Computed values

Al7BN8 (Cm), P atom occupying a B lattice site, an ordered alloy by DD-RSH-CAM (remark: this charge state isn't settled) → distance from the P atom to its nearest neighbour, N (charge -4) 1.85 Å, displacement of the P atom from the lattice site (charge -4) 0.68 Å
InAl7N8 (Cm), P on Al's site, an ordered alloy, on the 2a site with 4 N neighbours at a mean 1.91 Å by DD-RSH-CAM → distance from the P atom to its nearest neighbour, N (charge +2) 1.68 Å, displacement of the P atom from the lattice site (charge +2) 0.01 Å, distance from the P atom to its nearest neighbour, N (charge 0) 1.77 Å, displacement of the P atom from the lattice site (charge 0) 0.15 Å
beta-silicon nitride, P atom occupying a N lattice site, on the 6h site with 3 Si neighbours at a mean 1.74 Å by DD-RSH-CAM (remark: this charge state isn't settled) → distance from the P atom to its nearest neighbour, N (charge +4) 1.91 Å, displacement of the P atom from the lattice site (charge +4) 1.61 Å, distance from the P atom to its nearest neighbour, N (charge +3) 1.93 Å, displacement of the P atom from the lattice site (charge +3) 1.41 Å, distance from the P atom to its nearest neighbour, Si (charge +2) 2.22 Å, displacement of the P atom from the lattice site (charge +2) 1.10 Å
Al7ScN8 (Cm), P atom occupying a Sc lattice site, an ordered alloy by HSE06 → distance from the P atom to its nearest neighbour, N (charge +2) 1.68 Å, displacement of the P atom from the lattice site (charge +2) 0.06 Å, distance from the P atom to its nearest neighbour, N (charge 0) 1.76 Å, displacement of the P atom from the lattice site (charge 0) 0.05 Å